Calculated properties

r2SCAN ΔSCF on r2SCAN+rVV10 geometries predicts that an O atom (in a molecule with no bond to the surface; bonded to C; accepting 2 H bonds from O) of intact adsorbed benzaldehyde on OH- and H-passivated Si(100)-2×1 (one of each per dimer, OH lining one side of the row and H the other) (adsorbed at a surface density of 0.85 × 10¹⁴ per cm²) (remark: not checked against measurements; the surface is metastable, as it has a lower form; at best metastable, as a reacted form is lower; less sure, as electrons probably drifted into a level that the hole pulls down) has a core-level O 1s binding-energy shift (relative to O bonded to C in gaseous benzaldehyde) of -0.12 eV and a final-state (screening) part of the O 1s shift (relative to O bonded to C in gaseous benzaldehyde) of -1.45 eV.
r2SCAN+rVV10 predicts that orthorhombic antipolar Hf0.5Zr0.5O2 (space group No. 61, Pbca) containing yttrium on 12.5% of its cation sites and charge-balancing oxygen vacancies on 3.12% of its O sites (polar-phase (111) in-plane lattice, ε∥ = -2%, this phase in its lowest-energy epitaxial orientation, single quasirandom Hf14Zr14Y4O62 supercell) has a volume per cation site of 33.40 Å³ and a mean in-plane stress (positive if tensile) of -7.0 GPa.
r2SCAN with HSE06 band edges gives Sc on Si's site in Si2CN4 [Aea2] (with chemical potentials relative to the elements of -4.75 eV for Sc and -2.98 eV for Si) (remark: the host itself is unstable; the chemical potentials are unsure; not converged with the cell's size; not checked against measurements) a formation energy with Fermi level at valence band top (charge -1) of 4.24 eV and a formation energy with Fermi level in mid gap of 1.35 eV.
rev-vdW-DF2 gives SiH2Cl on Si-terminated CoSi2(111) with 0.7 iPr-DAD nm⁻² preadsorbed (1.49 nm² cell, iPr-dad: 1,4-diisopropyl-1,4-diazabutadiene) a shortest bond from adsorbate Si to surface Co of 2.32 Å, a shortest bond from adsorbate Si to surface Si of 2.82 Å, a Si-H bond length within the adsorbate of 1.50 Å and a Si-Cl bond length within the adsorbate of 2.15 Å.
harmonic transition-state theory on rev-vdW-DF2 predicts that the reaction Ru(C2H5)Cp(CO)2* → Ru(C2H5)(CO)2* + (Cp)* on Ru(10-15) precovered with 8.9 CO per nm² (1.69 nm² of surface per periodic cell) (remark: this method missed its lab check on clean surfaces' barriers; the barrier may be far too high, as the path may not begin at the reactant's lowest pose; DFT didn't follow the whole path; may be too fast, as any rise to the separated fragments isn't counted) has a log10 of the forward rate constant in s⁻¹ (200 °C) of 1.9, a log10 of the forward rate constant in s⁻¹ (300 °C) of 3.8 and a log10 of the forward rate constant in s⁻¹ (400 °C) of 5.2.
HISS gives an Al vacancy near the pseudomorphic Al0.25Ga0.75N/GaN(0001) interface (4.2 Å into Al0.25Ga0.75N from interface 1, Ga-face (0001) GaN against Al0.25Ga0.75N, site bonded to 4 N) (remark: one site in one model; the same calculation in HSE06 missed its lab check) a transition level above valence band of GaN (0/-1) of 1.71 eV, a transition level above valence band of GaN (-1/-2) of 2.25 eV and a transition level above valence band of GaN (-2/-3) of 2.61 eV.
r2SCAN+rVV10//rev-vdW-DF2 predicts that the SiH2OCH(CH3)2* fragmentation step giving CH3CH(CH3)O* + SiH2* on a Ti5Si3(0001) slab with an Si/Ti mixed termination (remark: not checked against measurements; run without spin, with rev-vdW-DF2's change with spin added; the program warned about an electronic state) has a reaction energy (each species adsorbed separately) of -0.92 eV.
r2SCAN + transition-state theory gives H interstitial in an amorphous Ga-Zn mixed oxide (Ga:Zn = 1:5 by moles of metal) (remark: a learned potential made the glass; the activation energy is too high, to judge by measurements) a standard deviation over samples of the activation energy of the defect's diffusivity (charge +1, 100 to 400 °C) of 0.22 eV.
r2SCAN on HSE06 geometries predicts that the Nb-C pair (Nb_Hf–C_O) in monoclinic HfO2 (charge +2, spin 1/2, on the O site with 3 Hf at a mean 2.08 Å, about C1 symmetry, nucleus: O with 1 C at 1.40 Å, 1 Nb at 2.19 Å and 2 Hf at 2.23 to 2.24 Å, 1.4 Å from the atom with the most spin) (remark: in a test radical the isotropic part was over 25% off the all-electron value) has an isotropic ¹⁷O hyperfine coupling a of -20.4 MHz and an axial ¹⁷O hyperfine coupling b (A∥ = a + 2b) of -11.9 MHz.
r2SCAN gives an O atom (bonded to 3 Ga; 2.98 Å from the defect) at interstitial H (charge -1; as a hydroxyl; nearest metals Ga at 2.5 Å, Ga at 2.5 Å, Ga at 2.7 Å, Ga at 3.2 Å and Ga at 3.2 Å) in amorphous Ga2O3 (remark: such values missed their lab check; a learned potential made the glass; metals trap two of the electrons) a quadrupole coupling C_Q of ¹⁷O of 5.46 MHz and a field-gradient asymmetry η of 0.43.
r2SCAN gives InP [P6_3mc, no. 186] (wurtzite phase, under pure shear stress on the (0001) plane in the [1-100] direction) a strain energy (at 1.4% shear strain) of 0.4 meV/atom, a strain energy (at 3.5% shear strain) of 2.8 meV/atom, a strain energy (at 7% shear strain) of 11.0 meV/atom, a strain energy (at 10.5% shear strain) of 24.5 meV/atom, a strain energy (at 14% shear strain) of 42.9 meV/atom and a strain energy (at 17.5% shear strain) of 65.8 meV/atom.
HSE06 predicts that the N-Ga pair (N_As–Ga_As) in zinc-blende GaAs [F-43m, no. 216] (charge +1, spin 1/2, about C1 symmetry, nucleus: Ga with 3 As at 2.43 to 2.45 Å and 1 Ga at 2.56 Å, 2.56 Å from the atom with the most spin) has a net spin on the atom (in its Voronoi cell) of 0.203 electrons, a net s spin on the atom (in its PAW sphere) of 0.017 electrons, a net p spin on the atom (in its PAW sphere) of 0.154 electrons and a net d spin on the atom (in its PAW sphere) of 0.013 electrons.
ωB97X-D3(BJ) predicts that the reactant complex of the gas-phase protolysis NbH3Cp2 + HCl → NbH2Cp2Cl + H2 (in the singlet electronic state) has a Nb-H distance (bond that the reaction breaks) of 1.75 Å, a Nb-H Mayer bond order (bond that the reaction breaks) of 0.80, a H-Cl distance (bond that the reaction breaks) of 1.32 Å, a H-Cl Mayer bond order (bond that the reaction breaks) of 0.86, a Nb-Cl distance (bond that the reaction forms) of 4.01 Å and a Nb-Cl Mayer bond order (bond that the reaction forms) of 0.06.
detailed balance with unit sticking on rev-vdW-DF2 gives CH3CH2CH3 adsorbed on θ-CuAl2(101) (Al/Cu-terminated) (remark: this method missed its lab check on binding energies) a log10 of the desorption rate constant in s⁻¹ (200 °C) of 12.4, a log10 of the desorption rate constant in s⁻¹ (300 °C) of 12.7 and a log10 of the desorption rate constant in s⁻¹ (400 °C) of 12.9.
r2SCAN with a full core hole gives an O atom (neighbours Zn at 1.93 Å (which has 4 O), Zn at 1.97 Å (4 O), In at 2.15 Å (5 O), In at 2.24 Å (6 O)) in indium zinc oxide (amorphous, 1 In per 3 Zn) (pristine structure from quench run 6, 1 eV line broadening, absolute energy scale set by the measured peak of ZnO) (remark: not checked against measurements; a learned potential made the glass) a peak cross-section of the O K-edge absorption (1st of 2 peaks) of 1.30 Mb and a peak cross-section of the O K-edge absorption (2nd of 2 peaks) of 0.35 Mb.
optB88-vdW on rev-vdW-DF2 geometries predicts that an ordered monolayer of the thiol C6H5F9S (R-SH → RS* + ½ H2, R = 1H,1H,2H,2H-perfluorohexyl) on bare Al(111) (3.63 molecules per nm², 1 per cell) (remark: not checked against measurements; noisy by about 0.05 eV) has a work function of the uncoated surface of 4.22 eV.
r2SCAN+rVV10 gives the oxygen monovacancy in the near-interface region of nitrogen-incorporated SiO2 on the 4H-SiC polar faces (5.6 Å into the amorphous SiO2 from interface 1, the Si face, (0001), of 4H-SiC against nitrided SiO2, total charge 0, reaction: Si-Si + HF → Si-F + H-Si) (remark: one path at one site in one model; may include a change elsewhere in the stack; the climb out of an intermediate well exceeds this barrier; more than one step, with one saddle converged; not checked against measurements) a forward barrier of 1.44 eV.
HSE06 gives the S-S pair (S_O–S_O) in low quartz (SiO2) (charge +1, spin 1/2, about C2 symmetry, nucleus: S with 2 Si at 2.13 to 2.15 Å, part of the defect and with the most spin, mean of 2 alike) a quadrupole coupling eQVzz/h of ³³S of 15.2 MHz, a field-gradient asymmetry η of 0.65, a net spin on the atom (in its Voronoi cell) of 0.441 electrons, a net s spin on the atom (in its PAW sphere) of 0.019 electrons, a net p spin on the atom (in its PAW sphere) of 0.285 electrons and a net d spin on the atom (in its PAW sphere) of 0.003 electrons.
r2SCAN+rVV10 predicts that Na on Zn's site in MgZnSe2 [P-4m2] (an ordered alloy) has a distance from the Na atom to its nearest neighbour, Se (charge 0) of 2.69 Å and a displacement of the Na atom from the lattice site (charge 0) of 0.03 Å.
PBEsol predicts that Cl on Si's site near Si on Ni's site in NiSi [Pnma] (remark: not checked against measurements) has a formation energy relative to that of off-center Cl on Ni's site of -0.15 eV.
r2SCAN gives an O atom (bonded to 3 In and 1 Zn; 2.40 Å from the defect) at interstitial H (charge -1; as H on metal; nearest metals In at 1.9 Å, In at 1.9 Å, In at 2.3 Å, In at 3.0 Å and Zn at 3.6 Å) in indium zinc oxide (amorphous, 5 In per 1 Zn) (remark: not checked against measurements; a learned potential made the glass; usually not the lowest form at this charge; without the cell's charged background, about 0.2 eV higher per unit of positive charge; with the core hole its sign may differ) an initial-state O 1s binding-energy shift (relative to its element's mean in the defect-free film) of 0.32 eV and an initial-state O 1s binding-energy shift (relative to the same atom without the defect) of -0.27 eV.
PBEsol on HSE06 geometries predicts that the vacancy-Na pair (Vac_Mg–Na_Mg) in rock-salt MgO (charge +1, spin 2, about C2v symmetry, nucleus: Mg with 6 O at 2.00 to 2.23 Å, 4.7 Å from the atom with the most spin, mean of 2 alike) (remark: the isotropic part lacks core polarization) has an isotropic ²⁵Mg hyperfine coupling a of 0.69 MHz and an axial ²⁵Mg hyperfine coupling b (A∥ = a + 2b) of -0.13 MHz.
HSE06 gives the S-B pair (S_C–B_C) in 4H-SiC (lowest-energy configuration for each charge state) (remark: not checked against measurements) a change in formation energy at a hydrostatic volume change of -1.5% (charge -1, Fermi level at the valence band top) of 351 meV, a change in formation energy at a hydrostatic volume change of +1.5% (charge -1, Fermi level at the valence band top) of -346 meV, a change in formation energy at +2% biaxial strain in the (001) plane (charge -1, Fermi level at the valence band top) of -1009 meV, a change in formation energy at -1% strain under uniaxial stress along [100] in the most favourable orientation (charge -1, Fermi level at the valence band top) of 78 meV and a change in formation energy at +1% strain under uniaxial stress along [100] in the most favourable orientation (charge -1, Fermi level at the valence band top) of -237 meV.
harmonic transition-state theory on r2SCAN+rVV10//rev-vdW-DF2 gives the reaction Si3H8* → SiH3SiH2* + SiH3* on Si-terminated tetragonal WSi2(112) precovered with 12.9 O per nm² (1.24 nm² cell) (remark: the same calculation in rev-vdW-DF2 missed its lab check on clean surfaces' barriers; the surface itself rearranges; it may split as it lands; the layer rearranges into a higher form than its reference, and a lower one may exist; may include a further rebuilding of the surface; a lower path may have been missed; no saddle, and the path may rise further) a log10 of the forward rate constant in s⁻¹ (200 °C) of -18.3, a log10 of the forward rate constant in s⁻¹ (300 °C) of -12.9 and a log10 of the forward rate constant in s⁻¹ (400 °C) of -9.1.